the reaction SiH* → H* + Si* on Mo(110) precovered with 10.7 O per nm², 1.12 nm² cell; RPBE//rev-vdW-DF2 (remark: the layer has a lower arrangement that the search missed; the barrier may be far too high, as the path may not begin at the reactant's lowest pose; the layer rearranges into a higher form than its reference, and a lower one may exist; the saddle is mainly another motion than the bond's breaking); activation energy from the adsorbed reactant 0.64 eV; ΔE_TS relative to the clean surface (gas-phase reference for both) 0.79 eV